First-principles data

Task: estimate the DFT-LDA result for phosphorus incorporated on the selenium sublattice in hexagonal MoSe$_2$TaTe$_2$ (No. 187) (x_P = 12.5%) (remark: doubtful).
Answer: density of states within about 0.4 eV of the Fermi level 0.534 states/eV per atom

Task: estimate the TPSS result for NbW₂GeSi₅ (Cm).
Answer: density of states within about 0.4 eV of the Fermi level 0.237 states/eV per atom

Q: What does DFT (PBE) give for cubic Cu$_3$Li (No. 221)?
A: The density of states within about 0.4 eV of the Fermi level is 0.300 states/eV per atom and the energy of mixing from Li and Cu in the Fm-3m structure is -38.78 meV/atom.

Q: What does BLYP give for trigonal C$_4$NbSi$_3$ (No. 156)?
A: The density of states within about 0.4 eV of the Fermi level is 0.304 states/eV per atom.

Task: estimate the DFT (PBEsol) result for Ni substituting for Co (6-fold site) in Co9S8 (I4/mmm) (1 in 18).
Answer: density of states within about 0.4 eV of the Fermi level 0.435 states/eV per atom

Task: estimate the rSCAN result for orthorhombic C$_3$TaTiW (No. 44).
Answer: density of states within about 0.4 eV of the Fermi level 0.339 states/eV per atom

Task: estimate the r2SCAN+rVV10 result for a neutral P vacancy (site 6 of 6) in TaNbP2 (Cm) (36-atom cell).
Answer: density of states within about 0.4 eV of the Fermi level 0.283 states/eV per atom

Task: estimate the LDA (VWN) result for T2-B$_2$SiV$_5$.
Answer: density of states within about 0.4 eV of the Fermi level 0.453 states/eV per atom

Task: estimate the SCAN result for rhombohedral Al$_2$C$_3$Ta$_5$ (No. 166).
Answer: density of states within about 0.4 eV of the Fermi level 0.222 states/eV per atom

Task: estimate the r2SCAN meta-GGA result for cubic ordered K$_{0.5}$Na$_{0.5}$ (No. 221).
Answer: density of states within about 0.4 eV of the Fermi level 0.566 states/eV per atom, shear modulus (Hill average) 2.12 GPa, Young's modulus (Hill average) 5.59 GPa and Poisson's ratio (Hill average) 0.316

Q: What does DFT (PBEsol) give for tetragonal Ga$_2$Ta$_3$ (No. 127)?
A: The density of states within about 0.4 eV of the Fermi level is 0.360 states/eV per atom.

Q: What does r2SCAN+SOC give for a neutral sulfur-on-tungsten antisite (site 1 of 2) in a sheet of NbS$_6$W$_2$ (periodic cell with 27 atoms)?
A: The density of states within about 0.4 eV of the Fermi level is 0.353 states/eV per atom.

Task: estimate the r2SCAN+rVV10 result for oxygen incorporated on the nitrogen sublattice in tetragonal NZr$_2$ (No. 136) (x_O = 25%).
Answer: density of states within about 0.4 eV of the Fermi level 0.446 states/eV per atom

Q: What does RPBE give for trigonal NTa$_2$ (No. 162)?
A: The density of states within about 0.4 eV of the Fermi level is 0.360 states/eV per atom.

Task: estimate the DFT (PBEsol) result for a neutral germanium-on-silicon antisite (site 1 of 4) in trigonal C$_3$Ge$_2$Si$_4$Sn (No. 156) (periodic cell with 30 atoms).
Answer: density of states within about 0.4 eV of the Fermi level 0.174 states/eV per atom

Task: estimate the DFT (PBEsol) result for tetragonal AgAlCo (No. 107).
Answer: density of states within about 0.4 eV of the Fermi level 0.601 states/eV per atom

Task: estimate the DFT (PBE) result for ruthenium incorporated on the cobalt sublattice in cubic Co$_4$MoTa (No. 216) (1 of 16 replaced).
Answer: density of states within about 0.4 eV of the Fermi level 1.588 states/eV per atom

Task: estimate the DFT (PBEsol) result for a neutral tin vacancy in A15 Nb$_3$Sn (No. 223) (periodic cell with 32 atoms) (remark: doubtful: the average over energy may be far from the value at the Fermi level itself, and can even change the other way).
Answer: density of states within about 0.4 eV of the Fermi level 1.219 states/eV per atom

Q: What does DFT (PBEsol) give for a neutral hafnium vacancy (next to 4 C and 2 N) in cubic C$_3$Hf$_4$N (No. 221) (periodic cell with 32 atoms)?
A: The density of states within about 0.4 eV of the Fermi level is 0.184 states/eV per atom.

Q: What does DFT-LDA give for tantalum incorporated on the molybdenum sublattice (site 4 of 4) in orthorhombic IrMo$_4$Pt$_3$ (No. 25) (x_Ta = 12.5%) (remark: doubtful: the average over energy may be far from the value at the Fermi level itself, and can even change the other way)?
A: The density of states within about 0.4 eV of the Fermi level is 0.620 states/eV per atom.

Task: estimate the DFT (PBE) result for a neutral lithium-on-silver antisite in rhombohedral AgIn$_2$Li$_2$ (No. 160) (periodic cell with 35 atoms).
Answer: density of states within about 0.4 eV of the Fermi level 0.231 states/eV per atom

Task: estimate the DFT (PBEsol) result for Pd6Si2Ge (P-6).
Answer: density of states within about 0.4 eV of the Fermi level 0.223 states/eV per atom and energy of mixing from Pd2Ge and Pd2Si in the P-62m structure -13.11 meV/atom

Task: estimate the DFT (PBEsol) result for tetragonal P$_2$Sc$_3$ (No. 83).
Answer: density of states within about 0.4 eV of the Fermi level 0.835 states/eV per atom

Q: What does DFT (PBEsol) give for hexagonal CaCu$_5$ (No. 191)?
A: The density of states within about 0.4 eV of the Fermi level is 0.408 states/eV per atom.

Task: estimate the AM05 result for a neutral tellurium vacancy (next to 4 Te and 2 Y) in a sheet of LaTe$_6$Y (periodic cell with 32 atoms).
Answer: density of states within about 0.4 eV of the Fermi level 0.251 states/eV per atom

Q: What does DFT (PBEsol) give for cadmium incorporated on the silver sublattice in cubic AgSe (No. 216) (1 of 16 replaced)?
A: The density of states within about 0.4 eV of the Fermi level is 0.823 states/eV per atom.

Q: What does LAK give for orthorhombic InSbSeTe$_2$ (No. 44)?
A: The density of states within about 0.4 eV of the Fermi level is 0.395 states/eV per atom.

Q: What does DFT (PBEsol) give for arsenic incorporated on the tellurium sublattice in trigonal PtTe$_2$ (No. 164) (1 of 18 replaced)?
A: The density of states within about 0.4 eV of the Fermi level is 0.345 states/eV per atom.

Q: What does DFT (PBEsol) give for rhombohedral Al$_{10}$MoNb (No. 148)?
A: The density of states within about 0.4 eV of the Fermi level is 0.231 states/eV per atom.

Task: estimate the r2SCAN meta-GGA result for the neutral lutetium self-interstitial in tetragonal Ba$_2$Cu$_3$LuO$_6$ (No. 123) (periodic cell with 48 atoms).
Answer: density of states within about 0.4 eV of the Fermi level 0.174 states/eV per atom

Q: What does GFN1-xTB (tight binding) give for gallium incorporated on the silicon sublattice (site 3 of 7) in monoclinic CGe$_6$Si$_7$ (No. 8) (x_Ga = 14.3%)?
A: The density of states within about 0.4 eV of the Fermi level is 0.230 states/eV per atom.

Q: What does r2SCAN meta-GGA give for gallium incorporated on the tin sublattice in rhombohedral ordered Sn$_{0.25}$Si$_{0.25}$Ge$_{0.5}$ (No. 160) (1 of 7 replaced)?
A: The density of states within about 0.4 eV of the Fermi level is 0.111 states/eV per atom.